DFT results

O4SiSr2 (Fddd) by r2SCAN -> static dielectric constant 8.2